Simulation summary

Q: What does LAK on r2SCAN geometries give for an O atom (bonded to 1 In, 1 Ga and 1 Zn; 3.79 Å from the defect) at an O vacancy (charge 0; the missing O was bonded to 2 In, 1 Ga and 1 Zn; nearest metals Ga at 2.0 Å, Zn at 2.5 Å, In at 2.6 Å, In at 2.9 Å and Zn at 3.3 Å) in a-InGaZnO4 at a low density of 4.75 g/cm³ (remark: such values missed their lab check; a learned potential made the glass)?
A: The oxygen-17 quadrupolar coupling C_Q is 4.93 MHz.

Q: What does HSE06 on r2SCAN geometries give for an O atom (bonded to 3 In at 2.04 to 2.08 Å) in amorphous mixed oxide of indium, gallium and zinc in the atomic proportions 2:2:1 (melt-quench model no. 3, without defects) (remark: such values missed their lab check; a learned potential made the glass)?
A: The oxygen-17 quadrupolar coupling C_Q is 5.14 MHz.

Q: What does LAK on r2SCAN geometries give for an O atom (bonded to 2 In and 1 Zn; 3.14 Å from the defect) at an O vacancy holding one H (charge -1; as H on metal; the missing O was bonded to 1 In, 1 Ga and 1 Zn; nearest metals Ga at 1.4 Å, In at 1.8 Å, Zn at 2.2 Å, In at 3.2 Å and Zn at 3.3 Å) in amorphous mixed oxide of indium, gallium and zinc in the atomic proportions 4:2:3 (remark: such values missed their lab check; a learned potential made the glass; it may ionize in a larger cell; metals trap two of the electrons, and in HSE06 such forms are almost never as stable as charge +1)?
A: The oxygen-17 quadrupolar coupling C_Q is 4.44 MHz.

Task: estimate the LAK on r2SCAN geometries result for an O atom (bonded to 2 In, 1 Ga and 1 Zn; 2.85 Å from the defect) at interstitial H (charge -1; as a hydroxyl; nearest metals Zn at 2.5 Å, Zn at 2.5 Å, Zn at 2.6 Å, In at 2.7 Å and In at 2.7 Å) in amorphous mixed oxide of indium, gallium and zinc in the atomic proportions 2:1:3 (remark: such values missed their lab check; a learned potential made the glass; metals trap two of the electrons, and in HSE06 such forms are almost never as stable as charge +1; includes a lasting rearrangement of the glass).
Answer: oxygen-17 quadrupolar coupling C_Q -1.57 MHz

Task: estimate the HSE06 on r2SCAN geometries result for an O atom (bonded to 1 In and 3 Zn; 3.08 Å from the defect) at an O vacancy holding one H (charge -1; as H on metal; the missing O was bonded to 4 Zn; nearest metals Zn at 1.8 Å, Zn at 1.9 Å, Zn at 2.1 Å, Zn at 2.7 Å and Zn at 3.1 Å) in non-crystalline In-Zn oxide of metal composition In:Zn = 1:5 (remark: such values missed their lab check; a learned potential made the glass; it may ionize in a larger cell; metals trap two of the electrons, and in HSE06 such forms are almost never as stable as charge +1).
Answer: oxygen-17 quadrupolar coupling C_Q 5.96 MHz

Task: estimate the LAK on r2SCAN geometries result for an O atom (bonded to 3 In at 2.07 to 2.12 Å) in non-crystalline In-Ga oxide of metal composition In:Ga = 3:1 (melt-quench model no. 3, without defects) (remark: such values missed their lab check; a learned potential made the glass).
Answer: oxygen-17 quadrupolar coupling C_Q 3.68 MHz

Task: estimate the r2SCAN meta-GGA result for an O atom (bonded to 1 Ga and 3 Zn; 2.78 Å from the defect) at an O vacancy holding two H (charge 0; as two H on metals; the missing O was bonded to 1 In, 1 Ga and 1 Zn; nearest metals Ga at 2.2 Å, Zn at 2.2 Å, In at 2.3 Å, Zn at 3.3 Å and Zn at 3.5 Å) in amorphous mixed oxide of indium, gallium and zinc in the atomic proportions 1:3:6 (remark: such values missed their lab check; a learned potential made the glass).
Answer: oxygen-17 quadrupolar coupling C_Q -0.89 MHz and electric field gradient asymmetry parameter 0.57

Task: estimate the LAK on r2SCAN geometries result for an O atom (bonded to 5 In at 2.25 to 2.44 Å) in amorphous In2O3 (melt-quench model no. 3, without defects) (remark: such values missed their lab check; a learned potential made the glass).
Answer: oxygen-17 quadrupolar coupling C_Q 2.57 MHz

Q: What does HSE06 on r2SCAN geometries give for an O atom (bonded to 1 In and 2 Ga; 3.08 Å from the defect) at an O vacancy (charge 0; the missing O was bonded to 1 In and 3 Ga; nearest metals In at 1.8 Å, Ga at 1.9 Å, Ga at 2.3 Å, Ga at 2.3 Å and Ga at 3.2 Å) in non-crystalline In-Ga oxide of metal composition In:Ga = 1:2 (remark: such values missed their lab check; a learned potential made the glass)?
A: The oxygen-17 quadrupolar coupling C_Q is 5.81 MHz.

Task: estimate the HSE06 on r2SCAN geometries result for an O atom (bonded to 2 In and 1 Ga; 3.19 Å from the defect) at an O vacancy holding two H (charge +2; as one H on metal and a hydroxyl; the missing O was bonded to 2 In, 1 Ga and 1 Zn; nearest metals In at 1.6 Å, Ga at 2.4 Å, In at 2.5 Å, Zn at 2.8 Å and In at 3.7 Å) in amorphous mixed oxide of indium, gallium and zinc in the atomic proportions 4:1:1 (remark: such values missed their lab check; a learned potential made the glass).
Answer: oxygen-17 quadrupolar coupling C_Q 5.31 MHz

Task: estimate the r2SCAN with semicore states result for an O atom (bonded to 2 In and 2 Zn at 1.99 to 2.30 Å) in non-crystalline In-Zn oxide of metal composition In:Zn = 1:3 (melt-quench model no. 4, without defects) (remark: such values missed their lab check; a learned potential made the glass).
Answer: oxygen-17 quadrupolar coupling C_Q 1.88 MHz

Task: estimate the r2SCAN meta-GGA result for an O atom (of a hydroxyl; neighbours In at 2.20 Å (which has 5 O), Zn at 2.27 Å (4 O), In at 2.49 Å (6 O); H at 0.977 Å; 0.98 Å from the defect) at interstitial H (charge +1; as a hydroxyl; nearest metals Zn at 2.6 Å, In at 2.6 Å, In at 2.6 Å, Zn at 3.0 Å and Ga at 3.0 Å) in amorphous mixed oxide of indium, gallium and zinc in the atomic proportions 2:1:1 (remark: such values missed their lab check; a learned potential made the glass; the sign means little, as η is near 1).
Answer: oxygen-17 quadrupolar coupling C_Q 5.77 MHz and electric field gradient asymmetry parameter 0.90

Q: What does LAK on r2SCAN geometries give for an O atom (bonded to 2 In and 2 Zn; 3.11 Å from the defect) at an O vacancy (charge +2; the missing O was bonded to 1 In and 3 Zn; nearest metals Zn at 1.9 Å, In at 2.1 Å, Zn at 2.2 Å, Zn at 3.1 Å and Zn at 3.2 Å) in non-crystalline In-Zn oxide of metal composition In:Zn = 1:1 (remark: such values missed their lab check; a learned potential made the glass)?
A: The oxygen-17 quadrupolar coupling C_Q is -3.08 MHz.

Q: What does HSE06 on r2SCAN geometries give for an O atom (bonded to 1 Ga and 2 Zn at 1.85 to 1.90 Å) in non-crystalline Ga-Zn oxide of metal composition Ga:Zn = 2:1 (melt-quench model no. 1, without defects) (remark: such values missed their lab check; a learned potential made the glass)?
A: The oxygen-17 quadrupolar coupling C_Q is 5.29 MHz.

Q: What does HSE06 on r2SCAN geometries give for an O atom (bonded to 2 In, 1 Ga and 1 Zn at 1.83 to 2.32 Å) in amorphous In-Ga-Zn oxide (In:Ga:Zn = 1:3:2) (defect-free, quenched sample 3) (remark: such values missed their lab check; a learned potential made the glass; the sign means little, as η is near 1)?
A: The oxygen-17 quadrupolar coupling C_Q is 3.82 MHz.

Task: estimate the LAK on r2SCAN geometries result for an O atom (bonded to 2 In, 1 Ga and 1 Zn; 3.71 Å from the defect) at an O vacancy holding one H (charge -1; as H on metal; the missing O was bonded to 1 In and 2 Ga; nearest metals Ga at 1.9 Å, In at 2.5 Å, Ga at 2.7 Å, In at 3.0 Å and In at 3.6 Å) in amorphous In-Ga-Zn oxide (In:Ga:Zn = 1:2:1) (remark: such values missed their lab check; a learned potential made the glass; metals trap two of the electrons, and in HSE06 such forms are almost never as stable as charge +1; includes a lasting rearrangement of the glass).
Answer: oxygen-17 quadrupolar coupling C_Q 2.68 MHz